First-principles data

With SevenNet-0 (machine-learned potential), we obtain for an As-for-Bi substitution (site 2 of 4) in GeBi4S7 [Cm] (1 in 12) (remark: doubtful: it includes the strain energy of another functional's geometry) a substitution energy of 0.4 eV.

Calculations on a Pb-for-In substitution in SnInZr2 [P4/mmm] (1 in 8) with PET-OMat-S (machine-learned potential) yield a substitution energy of 0.5 eV.

With AM05, we obtain for a Li-for-Na substitution in NaO3Cl [P2_13] (1 in 8) (remark: doubtful: it includes the strain energy of another functional's geometry) a substitution energy of 0.1 eV.

With SOGGA11, we obtain for Sr substituting for Ti (12-fold site) in Ti5Se4 [I4/m] (1 in 15) (remark: doubtful: it includes the strain energy of another functional's geometry) a substitution energy of 4.0 eV.

Calculations on a Sb-for-Si substitution (site 5 of 6) in Sn2Ge2Si3 [P1] (1 in 12) with r2SCAN (remark: doubtful) yield a substitution energy of 0.7 eV.

With r2SCAN, we obtain for a Sc-for-Y substitution (next to 12 Cu, 1 Ga and 3 Y) in GaCu8Y3 [Cm] (1 in 9) a substitution energy of 0.0 eV.

With HSE06, we obtain for As substituting for S in α-YSF [P4/nmm] (1 in 8) a substitution energy of 3.4 eV.

With r2SCAN+SOC, we obtain for a Ga-for-Ge substitution in Y5Ge3 [P6_3/mcm] (1 in 12) a substitution energy of 0.8 eV.

Calculations on an O-for-N substitution in WTi4C4N [R-3m] (1 in 4) with PBEsol yield a substitution energy of -1.7 eV.

With r2SCAN, we obtain for Sb substituting for P (site 1 of 4) in Ga5AlP4As2 [Pm] (1 in 8) a substitution energy of 1.0 eV.

With r2SCAN+D3(BJ), we obtain for a Zr-for-Sc substitution in Sc2LaMg9 [C2/m] (1 in 6) (remark: doubtful: it includes the strain energy of another functional's geometry) a substitution energy of 0.5 eV.

With SevenNet-l3i5 (machine-learned potential), we obtain for a Cr-for-Pt substitution (4-fold site) in Pt2Si [P31m] (1 in 18) a substitution energy of 0.7 eV.

With r2SCAN+D3(BJ), we obtain for a Nb-for-Ru substitution in ordered Ba0.5Sr0.5RuO3 [I-42m] (1 in 6) a substitution energy of -6.7 eV.

With PET-OMat-S (machine-learned potential), we obtain for a Ta-for-Mo substitution in γ-MoC (1 in 18) a substitution energy of -0.2 eV.

Calculations on a Mg-for-In substitution in Ga2InAs3 [C222_1] (1 in 4) with r2SCAN yield a substitution energy of 0.2 eV.

With HSE06, we obtain for an In-for-Hg substitution in cubic HgF2 (1 in 16) (remark: doubtful: it includes the strain energy of another functional's geometry) a substitution energy of -3.6 eV.

With HSE06, we obtain for a S-for-Sb substitution (site 4 of 4) in ordered Ga0.375Al0.625As0.5Sb0.5 [R3m] (1 in 12) (remark: doubtful) a substitution energy of -0.3 eV.

Calculations on a Pb-for-In substitution (site 2 of 2) in AlGaIn4N6 [R3] (1 in 8) with PET-OMat-S (machine-learned potential) yield a substitution energy of 1.7 eV.

Calculations on an As-for-S substitution (site 3 of 3) in PtHf2S6 [P-3m1] (1 in 24) with optB86b-vdW (remark: doubtful: it includes the strain energy of another functional's geometry) yield a substitution energy of 2.9 eV.

Calculations on a Mg-for-Zn substitution in Zn4Pt3Rh [P4/mmm] (1 in 16) with PBEsol yield a substitution energy of -0.5 eV.

With optB86b-vdW, we obtain for Pb substituting for Al in Ga3AlP3As [Pmm2] (1 in 4) (remark: doubtful: it includes the strain energy of another functional's geometry) a substitution energy of 2.6 eV.

With HSE06, we obtain for an In-for-Zn substitution (next to 4 Al, 4 Ta and 4 Zn) in Al3Zn3Ta2 [Pmmm] (1 in 12) a substitution energy of 1.1 eV.

Calculations on a Co-for-Cd substitution in stannite-type CdCu2SiTe4 (1 in 4) with HSE06 yield a substitution energy of 0.3 eV.

Calculations on Zn substituting for Al (6-fold site) in Sr2CaAg2Al7 [C2/m] (1 in 21) with HSE06 yield a substitution energy of 0.2 eV.

Calculations on an O-for-N substitution in Sc4N2Se3 [C2/m] (1 in 6) with SevenNet-0 (machine-learned potential) yield a substitution energy of -3.3 eV.

Calculations on a Ru-for-Zn substitution in ZnSe (1 in 16) with r2SCAN yield a substitution energy of 3.5 eV.

With HSE06, we obtain for Ag substituting for Mg in Mg3Y3PtPd2 [P31m] (1 in 9) a substitution energy of 0.2 eV.

Calculations on Te substituting for Sb (site 1 of 2) in Zn2Sn2AsSb3 [C2] (1 in 12) with PET-OMat-S (machine-learned potential) yield a substitution energy of -0.3 eV.

Calculations on Fe substituting for Zr in ZrS [P4/nmm] (1 in 16) with HSE06 (remark: doubtful: the cells may differ in a second way, such as a distortion that only some of them made, so their differences needn't come from the stated change) yield a substitution energy of 1.7 eV.

Calculations on an As-for-Pt substitution in CaF2-type Al2Pt (1 in 16) with PBEsol (remark: doubtful) yield a substitution energy of 1.4 eV.

With rVV10, we obtain for a Te-for-Se substitution in AgSe2NbO7 [Cmcm] (1 in 8) a substitution energy of -0.8 eV.

Calculations on a Sn-for-Ti substitution (site 4 of 4) in ordered Hf0.25Zr0.5Ti1.25N [Pmm2] (1 in 15) with SCAN+rVV10 (remark: doubtful: it includes the strain energy of another functional's geometry) yield a substitution energy of 3.5 eV.